| Compound | Symmetry | System | Theory | CBM depth below vacuum [eV] |
|---|---|---|---|---|
| Sr2Fe2OSe2F2(101) surface | I4/mmm | Sr termination above F, from the bulk band edges | r²SCAN | 1.94 |
| Be2TeSe(112) surface | P-4m2 | Be2TeSe termination above Be2TeSe, from the bulk band edges | HSE | 3.24 |
| Li2GeO3 | Cmc21 | (010) surface, ending in O over 2 Li, from the bulk band edges | r²SCAN | 2.57 |
| NiSeO4(112) surface | Cmcm | O termination above O, from the bulk band edges | HSE | 4.80 |
| KPb2Br5(001) surface | I4/mcm | half a layer of K termination above 2 Br, from the bulk band edges | r2SCAN+rVV10 | 2.47 |
| K2LiAlH6(0001) surface | R-3m | half a layer of Li termination above K, from the bulk band edges | HSE | 0.22 |
| CdZnTe2(102) surface | I-42d | Te termination above Cd2Zn2Te2, from the bulk band edges | HSE | 3.81 |
| CaZn2P2(10-12) surface | P-3m1 | P termination above Zn, from the bulk band edges | r²SCAN | 3.41 |
| RhSbP(001) surface | P2_1/c | Sb termination above P, from the bulk band edges | r²SCAN | 4.38 |
| LaAsS3(100) surface | Pna2_1 | S (out of AsS) termination above As (out of AsS), La, S, S, S, S, La, AsS, AsS and La, from the bulk band edges | HSE | 3.43 |
| CeNbO4(110) surface | C2/c | CeO termination above O, from the bulk band edges | r2SCAN+U | 1.23 |
| BaGa2Sb2(100) surface | Pnma | Ga termination above Ba, from the bulk band edges | HSE | 3.13 |
| AlF3(100) surface | Pm-3m | half a layer of F termination above AlF2, from the bulk band edges | r²SCAN | 3.45 |
| TlPd2Se3(0001) surface | P-3m1 | Tl termination above 3 Se, from the bulk band edges | HSE | 4.21 |
| BiMgO(AsO4) | P-1 | (01-1) facet, O termination above O, from the bulk band edges | r²SCAN | 4.07 |
| Pd(NO3)2(001) surface | P2_1/c | O termination above O, from the bulk band edges | HSE | 4.62 |